Computed values

Compound; System; Theory; O height above the topmost atoms of the clean surface [Å]; Distance between O and the closest Rh atom [Å]; Bader charge of the oxygen atom [e]
subsurface O_i in Rh(100); O in its lowest-energy position at depths up to 2.15 Å, 1.7 atoms nm⁻²; rev-vdW-DF2; -0.41; 1.96; -0.81